{"compound": "Ti2TaPd9", "space_group": "P4/mmm", "method": "r²SCAN", "Ti 3d electron count per atom (filled states)": 2.7, "band center ε_3d − EF of occupied Ti states [eV]": -2.84, "Ta 5d electron count per atom (filled states)": 3.7, "band center ε_5d − EF of occupied Ta states [eV]": -4.04, "Pd 4d electron count per atom (filled states)": 9.2, "band center ε_4d − EF of occupied Pd states [eV]": -3.97}
{"compound": "BaPdCuSi2", "space_group": "I-4m2", "method": "r²SCAN", "wavelength of the reflectance dip [nm]": 520, "reflectivity at the dip wavelength [%]": 31}
{"compound": "Ta7V6", "space_group": "R-3m", "method": "r²SCAN", "density of states at the Fermi level [per eV per atom]": 1.09}
{"compound": "TlAgCaF6", "space_group": "P42nm", "method": "r²SCAN", "hole eff. mass (ab plane) [m₀]": 3.2}